{"formula": "monoclinic HfO2(010) between Mo(110) electrodes with 5.6 more O per nm²", "case": "Hf atom (bonded to 1 N at 2.03 Å and 5 O at 2.11 to 2.21 Å; bonded to the added N; 3.2 Å into the monoclinic HfO2(010) from the electrode's outer plane) at N on O's site (4.5 Å into the monoclinic HfO2(010) from the electrode's outer plane) in a stack", "xc": "PBEsol ΔSCF on r2SCAN geometries", "remark": "atoms' shifts narrowly missed their lab check; one small model of the interface; the shift's zero is unsure by a few tenths of an eV; the frozen core made Hf's shifts 21% too large in test molecules", "BE(Hf 4f) − mean BE(Hf 4f in defect-free monoclinic HfO2(010), 3–5.5 Å from the metal) [eV]": -0.68, "initial-state Hf 4f binding-energy shift with respect to the mean peak position 3–5.5 Å from the metal in monoclinic HfO2(010) without the defect [eV]": -0.52, "final-state relaxation contribution to the Hf 4f binding energy shift relative to the average for atoms 3 to 5.5 Å from the metal in pristine monoclinic HfO2(010) [eV]": -0.16}
{"formula": "all-amorphous HfO2-on-InGaZnO4 stack", "case": "Hf atom (bonded to 8 O at 1.99 to 2.49 Å; 2.0 Å from the defect's centre; 5.3 Å into the amorphous HfO2 from the interface) at an O vacancy (charge +2; 3.7 Å into the amorphous HfO2 from the interface) in a stack", "xc": "HSE06 ΔSCF", "remark": "atoms' shifts narrowly missed their lab check; one small model of the interface; includes a wider rearrangement of the stack; the frozen core made Hf's shifts 21% too large in test molecules", "ΔBE(Hf 4f) vs. the interior mean of defect-free amorphous HfO2 [eV]": 0.47}
{"formula": "(100)-oriented orthorhombic HfO2 on amorphous SiO2", "case": "Hf atom (bonded to 7 O at 2.00 to 2.30 Å; 3.0 Å from the defect's centre; 1.1 Å into the orthorhombic HfO2 from the interface) at interstitial H (charge +1; 1.4 Å into the amorphous SiO2 from the interface) in a stack", "xc": "PBEsol ΔSCF on HSE06 geometries", "remark": "atoms' shifts narrowly missed their lab check; one small model of the interface; the frozen core made Hf's shifts 21% too large in test molecules", "Hf 4f core-level shift (CLS) referenced to the same atom in the defect-free cell [eV]": 0.56, "Hf 4f chemical shift due to initial-state effects, relative to the same atom in the defect-free system [eV]": 0.59, "screening part of the defect-induced Hf 4f core-level shift (same atom, with vs. without the defect) [eV]": -0.03}
{"formula": "all-amorphous HfO2-on-InGa3Zn2O8 stack", "case": "Hf atom (bonded to 5 O at 2.01 to 2.28 Å and 1 Hf at 3.26 Å; 2.1 Å from the defect's centre; 2.5 Å into the amorphous HfO2 from the interface) at an O vacancy (charge 0; 1.1 Å into the amorphous HfO2 from the interface) in a stack", "xc": "r2SCAN ΔSCF on HSE06 geometries", "remark": "atoms' shifts narrowly missed their lab check; one small model of the interface; the frozen core made Hf's shifts 21% too large in test molecules", "Hf 4f core-level shift (CLS) referenced to the same atom in the defect-free cell [eV]": -0.83}
{"formula": "ordered Hf0.5Zr0.5O2", "sg": "Pc", "case": "nitrogen–lanthanum defect pair (N(O)–La(Hf)), polar orthorhombic phase, Hf and Zr in alternate (001) planes, charge 0, on the O site with 2 Hf at 2.12 to 2.24 Å and 2 Zr at 2.15 to 2.26 Å, atom: Hf with 6 O at 2.00 to 2.24 Å and 1 N at 2.14 Å, 2.1 Å from the defect", "xc": "HSE06 ΔSCF on r2SCAN geometries", "remark": "such values missed their lab check, which had only other elements; the frozen core may make Hf's shifts 10 to 20% too large", "Hf 4f core-level shift relative to the perfect crystal [eV]": -0.30}
{"formula": "monoclinic HfO2", "case": "strontium–fluorine defect pair (Sr(Hf)–F(O)), charge -1, on the O site with 3 Hf at 2.04 to 2.14 Å, atom: Hf with 6 O at 2.04 to 2.22 Å and 1 F at 2.07 Å, 2.1 Å from the defect", "xc": "HSE06 ΔSCF on r2SCAN geometries", "remark": "such values missed their lab check, which had only other elements; the frozen core may make Hf's shifts 10 to 20% too large", "Hf 4f core-level shift relative to the perfect crystal [eV]": 0.12}
{"formula": "orthorhombic-phase Hf0.5Zr0.5O2 layer contacted on both sides by tungsten (001)", "case": "Hf atom (bonded to 3 O at 2.03 to 2.10 Å, 2 W at 3.12 to 3.29 Å and 1 Hf at 3.39 Å; 2.3 Å from the defect's centre; 2.1 Å into the orthorhombic Hf0.5Zr0.5O2 from the electrode's outer plane that the polarization points towards) at an O vacancy (4.1 Å into the orthorhombic Hf0.5Zr0.5O2 from the electrode's outer plane that the polarization points towards) in a stack", "xc": "LAK ΔSCF on r2SCAN geometries", "remark": "atoms' shifts narrowly missed their lab check; one small model of the interface; the frozen core made Hf's shifts 21% too large in test molecules", "Hf 4f core-level shift (CLS) referenced to the same atom in the defect-free cell [eV]": -0.39}